[r2SCAN+U+rVV10] NiHfBr₆ (P3̄1c): electron DOS mass mde = 24 m₀, CB effective density of states at 300 K = 2.9e+21 per cm³, CB1–CB2 separation within the CBM spin channel = 0.00 eV, hole mass = 3.1 m₀, hole DOS effective mass = 10 m₀, valence-band effective DOS at 300 K = 8.3e+20 per cm³
[r2SCAN] SrAc2H8 (Immm): electron DOS mass mde = 1.4 m₀, CB effective density of states at 300 K = 4.1e+19 per cm³, energy separation to the next conduction band = 2.06 eV, hole mass = 0.60 m₀, hole DOS effective mass = 1.1 m₀, valence-band effective DOS at 300 K = 2.8e+19 per cm³
[r2SCAN+rVV10] Rb₂Pb₂Te₂S (C2/m): electron DOS mass mde = 1.1 m₀, CB effective density of states at 300 K = 2.9e+19 per cm³, energy separation to the next conduction band = 0.21 eV, hole mass = 0.60 m₀, hole DOS effective mass = 1.4 m₀, valence-band effective DOS at 300 K = 4.3e+19 per cm³
[r2SCAN] LiBaAlF₆ (P2₁/c): electron DOS mass mde = 0.58 m₀, CB effective density of states at 300 K = 1.1e+19 per cm³, energy separation to the next conduction band = 0.80 eV, hole mass = 38 m₀, hole DOS effective mass = 26 m₀, valence-band effective DOS at 300 K = 3.4e+21 per cm³
[r2SCAN+rVV10] Fr2LiGdCl6 (Fm-3m): electron DOS mass mde = 27 m₀, CB effective density of states at 300 K = 3.5e+21 per cm³, CB1–CB2 separation within the CBM spin channel = 0.06 eV, opposite-spin CB edge relative to the overall CB minimum = 1.00 eV, hole mass = 2.4 m₀, hole DOS effective mass = 9.0 m₀
[r2SCAN+U] SrCa₇Mn₇TiO₂₄ (R3m): electron DOS mass mde = 2.0 m₀, CB effective density of states at 300 K = 7e+19 per cm³, CB1–CB2 separation within the CBM spin channel = 0.00 eV, opposite-spin CB edge relative to the overall CB minimum = 0.00 eV, hole mass = 1.8 m₀, hole DOS effective mass = 3.6 m₀
[r2SCAN] CaAg₂Se₂ (P3̄m1): electron DOS mass mde = 0.15 m₀, CB effective density of states at 300 K = 1.5e+18 per cm³, energy separation to the next conduction band = 2.04 eV, hole mass = 0.75 m₀, hole DOS effective mass = 2.9 m₀, valence-band effective DOS at 300 K = 1.2e+20 per cm³
[r2SCAN] Ag₂(NH₃)(N₅)₂ (P2₁/c): electron DOS mass mde = 15 m₀, CB effective density of states at 300 K = 1.5e+21 per cm³, energy separation to the next conduction band = 0.00 eV, hole mass = 9.9 m₀, hole DOS effective mass = 8.7 m₀, valence-band effective DOS at 300 K = 6.4e+20 per cm³
[r2SCAN+rVV10] C₁₄H₁₅N₃OS₂ (P1̄): electron DOS mass mde = 3.8 m₀, CB effective density of states at 300 K = 1.8e+20 per cm³, energy separation to the next conduction band = 0.05 eV, hole mass = 21 m₀, hole DOS effective mass = 11 m₀, valence-band effective DOS at 300 K = 8.7e+20 per cm³
[r2SCAN+rVV10] Cs2PaSeI5 (I4mm): electron DOS mass mde = 26 m₀, CB effective density of states at 300 K = 3.4e+21 per cm³, energy separation to the next conduction band = 0.09 eV, hole mass = 1.6 m₀, hole DOS effective mass = 4.3 m₀, valence-band effective DOS at 300 K = 2.3e+20 per cm³
[r2SCAN] Sr₃La₄O₉ (R3): electron DOS mass mde = 0.63 m₀, CB effective density of states at 300 K = 1.3e+19 per cm³, energy separation to the next conduction band = 0.99 eV, hole mass = 3.5 m₀, hole DOS effective mass = 4.1 m₀, valence-band effective DOS at 300 K = 2.1e+20 per cm³
[r2SCAN+U] Ni₂MnGeO₆ (R3): electron DOS mass mde = 3.0 m₀, CB effective density of states at 300 K = 1.3e+20 per cm³, CB1–CB2 separation within the CBM spin channel = 0.66 eV, opposite-spin CB edge relative to the overall CB minimum = 1.04 eV, hole mass = 3.1 m₀, hole DOS effective mass = 3.9 m₀
[r2SCAN+rVV10] N₂H₄·H₂O (P3₁21): electron DOS mass mde = 1.2 m₀, CB effective density of states at 300 K = 3.4e+19 per cm³, energy separation to the next conduction band = 0.87 eV, hole mass = 8.5 m₀, hole DOS effective mass = 14 m₀, valence-band effective DOS at 300 K = 1.3e+21 per cm³
[r2SCAN] Ca₂YNbO₆ (P2₁/c): electron DOS mass mde = 1.2 m₀, CB effective density of states at 300 K = 3.3e+19 per cm³, energy separation to the next conduction band = 0.07 eV, hole mass = 4.3 m₀, hole DOS effective mass = 8.9 m₀, valence-band effective DOS at 300 K = 6.7e+20 per cm³
[r2SCAN+rVV10] C₃₂H₂₆F₁₀N₂O₄ (P1̄): electron DOS mass mde = 14 m₀, CB effective density of states at 300 K = 1.3e+21 per cm³, energy separation to the next conduction band = 0.89 eV, hole mass = 26 m₀, hole DOS effective mass = 14 m₀, valence-band effective DOS at 300 K = 1.3e+21 per cm³
[r2SCAN] YCd3P3 (P63/mmc): electron DOS mass mde = 3.2 m₀, CB effective density of states at 300 K = 1.5e+20 per cm³, energy separation to the next conduction band = 0.00 eV, hole mass = 0.45 m₀, hole DOS effective mass = 0.81 m₀, valence-band effective DOS at 300 K = 1.8e+19 per cm³
[r2SCAN+rVV10] C₁₂H₁₂Cl₆Cu₂Zr (P2₁/m): electron DOS mass mde = 11 m₀, CB effective density of states at 300 K = 8.8e+20 per cm³, energy separation to the next conduction band = 0.00 eV, hole mass = 6.8 m₀, hole DOS effective mass = 8.3 m₀, valence-band effective DOS at 300 K = 6e+20 per cm³
[r2SCAN+U] CaBi₂NiO₆ (P2₁/c): electron DOS mass mde = 1.2 m₀, CB effective density of states at 300 K = 3.1e+19 per cm³, energy separation to the next conduction band = 0.00 eV, hole mass = 3.1 m₀, hole DOS effective mass = 8.1 m₀, valence-band effective DOS at 300 K = 5.8e+20 per cm³
[r2SCAN] Rb₂LiInH₆ (Fm3̄m): electron DOS mass mde = 0.41 m₀, CB effective density of states at 300 K = 6.7e+18 per cm³, energy separation to the next conduction band = 3.56 eV, hole mass = 0.58 m₀, hole DOS effective mass = 1.4 m₀, valence-band effective DOS at 300 K = 4.1e+19 per cm³
[r2SCAN+U+rVV10] RbGe2VCl8 (P-1): electron DOS mass mde = 5.3 m₀, CB effective density of states at 300 K = 3e+20 per cm³, CB1–CB2 separation within the CBM spin channel = 1.20 eV, opposite-spin CB edge relative to the overall CB minimum = 1.21 eV, hole mass = 2.8 m₀, hole DOS effective mass = 2.4 m₀
[r2SCAN+U] SrCo₆O₁₁ (P6₃/mmc): electron DOS mass mde = 15 m₀, CB effective density of states at 300 K = 1.5e+21 per cm³, CB1–CB2 separation within the CBM spin channel = 0.00 eV, hole mass = 18 m₀, hole DOS effective mass = 11 m₀, valence-band effective DOS at 300 K = 9.2e+20 per cm³
[r2SCAN] KTm2Cu3Se5 (Cmcm): electron DOS mass mde = 0.61 m₀, CB effective density of states at 300 K = 1.2e+19 per cm³, energy separation to the next conduction band = 0.03 eV, hole mass = 0.64 m₀, hole DOS effective mass = 0.89 m₀, valence-band effective DOS at 300 K = 2.1e+19 per cm³
[r2SCAN] NaBa4Ru3O12 (P63mc): electron DOS mass mde = 7.4 m₀, CB effective density of states at 300 K = 5.1e+20 per cm³, CB1–CB2 separation within the CBM spin channel = 0.05 eV, hole mass = 19 m₀, hole DOS effective mass = 21 m₀, valence-band effective DOS at 300 K = 2.4e+21 per cm³
[r2SCAN+rVV10] In₃AlSb₄ (P4̄3m): electron DOS mass mde = 0.042 m₀, CB effective density of states at 300 K = 2.1e+17 per cm³, energy separation to the next conduction band = 0.66 eV, hole mass = 0.37 m₀, hole DOS effective mass = 1.3 m₀, valence-band effective DOS at 300 K = 3.8e+19 per cm³
[r2SCAN+rVV10] Zn2PdCl6 (C2/c): electron DOS mass mde = 9.3 m₀, CB effective density of states at 300 K = 7.1e+20 per cm³, energy separation to the next conduction band = 0.00 eV, hole mass = 10 m₀, hole DOS effective mass = 15 m₀, valence-band effective DOS at 300 K = 1.4e+21 per cm³
[r2SCAN+rVV10] Pb3Te2I2 (C2/m): electron DOS mass mde = 0.51 m₀, CB effective density of states at 300 K = 9e+18 per cm³, energy separation to the next conduction band = 0.27 eV, hole mass = 0.24 m₀, hole DOS effective mass = 0.59 m₀, valence-band effective DOS at 300 K = 1.1e+19 per cm³
[r2SCAN] Y₃PdO₆ (R3̄): electron DOS mass mde = 21 m₀, CB effective density of states at 300 K = 2.5e+21 per cm³, CB1–CB2 separation within the CBM spin channel = 0.00 eV, hole DOS effective mass = 23 m₀, valence-band effective DOS at 300 K = 2.8e+21 per cm³, spacing between the uppermost valence band and the next one of like spin = 0.00 eV
[r2SCAN] TlH₂AsO₄ (Fdd2): electron DOS mass mde = 4.5 m₀, CB effective density of states at 300 K = 2.4e+20 per cm³, energy separation to the next conduction band = 0.42 eV, hole mass = 4.1 m₀, hole DOS effective mass = 7.4 m₀, valence-band effective DOS at 300 K = 5e+20 per cm³
[r2SCAN+rVV10] C₁₀H₄Ba₂O₉ (C2/c): electron DOS mass mde = 5.5 m₀, CB effective density of states at 300 K = 3.2e+20 per cm³, energy separation to the next conduction band = 0.53 eV, hole mass = 3.8 m₀, hole DOS effective mass = 6.5 m₀, valence-band effective DOS at 300 K = 4.1e+20 per cm³
[r2SCAN+U] RaFeF₆ (C2/m): electron DOS mass mde = 2.8 m₀, CB effective density of states at 300 K = 1.2e+20 per cm³, opposite-spin CB edge relative to the overall CB minimum = 1.86 eV, hole mass = 2.5 m₀, hole DOS effective mass = 2.9 m₀, valence-band effective DOS at 300 K = 1.2e+20 per cm³
[r2SCAN+rVV10] CNS₂F₅ (P1̄): electron DOS mass mde = 8.5 m₀, CB effective density of states at 300 K = 6.2e+20 per cm³, energy separation to the next conduction band = 0.03 eV, hole mass = 10 m₀, hole DOS effective mass = 11 m₀, valence-band effective DOS at 300 K = 8.9e+20 per cm³
[r2SCAN+rVV10] KGdMnTe₃ (Cmcm): electron DOS mass mde = 6.1 m₀, CB effective density of states at 300 K = 3.8e+20 per cm³, CB1–CB2 separation within the CBM spin channel = 0.00 eV, hole mass = 1.4 m₀, hole DOS effective mass = 3.3 m₀, valence-band effective DOS at 300 K = 1.5e+20 per cm³